Computed values

transition-state theory on HSE06-D3(BJ)//r2SCAN+rVV10 predicts that the reaction N-H* + HfCl4 → N-HfCl3* + HCl at a full inhibitor layer of butylamine (bound by BuNH2 → C4H11N*; 1.7 per nm²), less one molecule per cell, on amorphous Si₃N₄, surface groups: 4.3 NH₂/nm² + 4.3 NH/nm² (1.16 nm² surface unit cell, gas-phase pressure of 10 Pa) (remark: not checked against measurements; from a constrained structure, not a true saddle; its edge-sharing tetrahedra may be unusually reactive; one patch of a glass that a learned potential made; the products lie above the transition state; the slab has a lower form; with estimated vibrations) has a log10 of the net rate per site in s⁻¹, ignoring competing reactions (150 °C) of -4.3, a log10 of the net rate per site in s⁻¹, ignoring competing reactions (250 °C) of -0.3 and a log10 of the net rate per site in s⁻¹, ignoring competing reactions (350 °C) of 2.4.
transition-state theory on optB88-vdW//r2SCAN+rVV10 predicts that the reaction [C2HN3]H* + RuO4 → [C2HN3]ORuO2(OH)* at a full inhibitor layer of 1,2,4-triazole (bound by triazole + OH* → C2H2N3* + H2O; 3.4 per nm²), less one molecule per cell, on amorphous SiO₂ with 4.1 OH per 100 Å² of surface (1.45 nm² surface unit cell, gas-phase pressure of 10 Pa) (remark: not checked against measurements; from a constrained structure, not a true saddle; one patch of a glass that a learned potential made; the slab has a lower form; with estimated vibrations) has a log10 of the net rate per site in s⁻¹, ignoring competing reactions (150 °C) of -5.7, a log10 of the net rate per site in s⁻¹, ignoring competing reactions (250 °C) of -4.6 and a log10 of the net rate per site in s⁻¹, ignoring competing reactions (350 °C) of -3.9.
transition-state theory on optB88-vdW//r2SCAN+rVV10 gives the reaction Ru(dmbd)(CO)3 → Ru(CO)3* + dmbd* (Ru(dmbd)(CO)3 = tricarbonyl(2,3-dimethylbutadiene)ruthenium) on clean Mo(110) surface (1.12 nm² surface unit cell, gas-phase pressure of 10 Pa) (remark: r2SCAN+rVV10 missed its lab check on sticking probabilities; from a constrained structure, not a true saddle; with estimated vibrations) a log10 of the net rate per site in s⁻¹, ignoring competing reactions (150 °C) of 1.2, a log10 of the net rate per site in s⁻¹, ignoring competing reactions (250 °C) of 3.2, a log10 of the net rate per site in s⁻¹, ignoring competing reactions (350 °C) of 3.1 and a log10 of the net rate per site in s⁻¹, ignoring competing reactions (450 °C) of 2.8.
transition-state theory on optB88-vdW//r2SCAN+rVV10 predicts that the reaction MoCl5 → MoCl4* + Cl* at a full inhibitor layer of diethyl sulfide (bound by Et2S → C2H5S* + C2H5*; 2.7 per nm²) on bare W(110) (1.48 nm² cell, gas at 10 Pa) (remark: not checked against measurements; from a constrained structure, not a true saddle; the inhibitors move aside, over an unknown barrier; the product can fall back, so it assumes a further step that takes 1 s; with estimated vibrations) has a log10 of the net rate per site in s⁻¹, ignoring competing reactions (250 °C) of -7.8, a log10 of the net rate per site in s⁻¹, ignoring competing reactions (400 °C) of -5.9 and a log10 of the net rate per site in s⁻¹, ignoring competing reactions (550 °C) of -4.6.
transition-state theory on HSE06-D3(BJ)//r2SCAN+rVV10 gives the reaction [C5H7O2]* + AlMe2(OiPr) → Me* + [C5H7O2]AlMe(OiPr)* (AlMe2(OiPr) = isopropoxodimethylaluminium) at a full inhibitor layer of acetylacetone (enol) (bound by Hacac + OH* → C5H7O2* + H2O; 3.6 per nm²), less one molecule per cell, on amorphous Al₂O₃ with 7.2 OH per 100 Å² of surface (1.11 nm² surface unit cell, gas-phase pressure of 10 Pa) (remark: not checked against measurements; a higher saddle may lie on the way; one patch of a glass that a learned potential made; the product can fall back, so it assumes a further step that takes 1 s; the slab has a lower form; with estimated vibrations) a log10 of the net rate per site in s⁻¹, ignoring competing reactions (150 °C) of -7.7, a log10 of the net rate per site in s⁻¹, ignoring competing reactions (250 °C) of -9.4 and a log10 of the net rate per site in s⁻¹, ignoring competing reactions (350 °C) of -10.5.
transition-state theory on r2SCAN+rVV10 gives the reaction [C4H3S]* + Ru(tmm)(CO)3 → [C4H3S]Ru(tmm)(CO)2* + CO (Ru(tmm)(CO)3 = tricarbonyl(trimethylenemethane)ruthenium) at a full inhibitor layer of thiophene (bound by thiophene → C4H3S* + ½ H2; 3.9 per nm²) on clean TiN (100) facet (1.78 nm² surface unit cell, gas-phase pressure of 10 Pa) (remark: not checked against measurements; with estimated vibrations) a log10 of the net rate per site in s⁻¹, ignoring competing reactions (150 °C) of -15.2, a log10 of the net rate per site in s⁻¹, ignoring competing reactions (250 °C) of -12.8 and a log10 of the net rate per site in s⁻¹, ignoring competing reactions (350 °C) of -11.1.
transition-state theory on rev-vdW-DF2//r2SCAN+rVV10 gives the reaction HfCp(OMe)3 → C8H13HfO3* + H* (by C-H scission; HfCp(OMe)3 = (cyclopentadienyl)trimethoxohafnium) at a full inhibitor layer of acetic acid (bound by AcOH → C2H3O2* + ½ H2; 7.6 per nm²), less one molecule per cell, on clean Ru(0001) surface (1.57 nm² surface unit cell, gas-phase pressure of 10 Pa) (remark: not checked against measurements; assumes that the H is carried off; with estimated vibrations) a log10 of the net rate per site in s⁻¹, ignoring competing reactions (150 °C) of -17.1, a log10 of the net rate per site in s⁻¹, ignoring competing reactions (250 °C) of -15.0 and a log10 of the net rate per site in s⁻¹, ignoring competing reactions (350 °C) of -13.6.
transition-state theory on optB88-vdW//r2SCAN+rVV10 gives the reaction Hf(NO3)4 → Hf(NO3)3* + NO3* on amorphous HfO2 with 6.7 OH per nm² (1.19 nm² cell, gas at 10 Pa) (remark: r2SCAN+rVV10 missed its lab check on sticking probabilities; a higher saddle may lie on the way; a lower, reacted state exists; one patch of a glass that a learned potential made; the product can fall back, so it assumes a further step that takes 1 s) a log10 of the net rate per site in s⁻¹, ignoring competing reactions (150 °C) of 3.3, a log10 of the net rate per site in s⁻¹, ignoring competing reactions (250 °C) of 2.8, a log10 of the net rate per site in s⁻¹, ignoring competing reactions (350 °C) of 2.5 and a log10 of the net rate per site in s⁻¹, ignoring competing reactions (450 °C) of 1.5.
transition-state theory on rev-vdW-DF2//r2SCAN+rVV10 gives the reaction RuCp2 → C10H9Ru* + H* (by C-H scission; RuCp2 = bis(cyclopentadienyl)ruthenium) at a full inhibitor layer of acetic acid (bound by AcOH → C2H3O2* + ½ H2; 6.7 per nm²), less one molecule per cell, on clean Cu(111) surface (1.48 nm² surface unit cell, gas-phase pressure of 10 Pa) (remark: not checked against measurements; an unconfirmed saddle; assumes that the H is carried off; the inhibitors move aside, over an unknown barrier; with estimated vibrations) a log10 of the net rate per site in s⁻¹, ignoring competing reactions (150 °C) of -25.3, a log10 of the net rate per site in s⁻¹, ignoring competing reactions (250 °C) of -20.4 and a log10 of the net rate per site in s⁻¹, ignoring competing reactions (350 °C) of -17.1.
transition-state theory on rev-vdW-DF2//r2SCAN+rVV10 gives the reaction Ru(tmm)(CO)3 → Ru(tmm)(CO)2* + CO (Ru(tmm)(CO)3 = tricarbonyl(trimethylenemethane)ruthenium) at a full inhibitor layer of butanethiol (bound by BuSH + OH* → C4H9S* + H2O; 3.8 per nm²) on disordered RuO2 layer on Ru(0001), with 3.8 OH per nm² (a model of ruthenium's native oxide) (1.57 nm² cell, gas at 10 Pa) (remark: not checked against measurements; a higher saddle may lie on the way; from a constrained structure, not a true saddle; its electronic state is in doubt; one patch of a glass that a learned potential made; other bonds change too; the true top may be higher; with estimated vibrations) a log10 of the net rate per site in s⁻¹, ignoring competing reactions (150 °C) of -33.3, a log10 of the net rate per site in s⁻¹, ignoring competing reactions (250 °C) of -27.2 and a log10 of the net rate per site in s⁻¹, ignoring competing reactions (350 °C) of -23.0.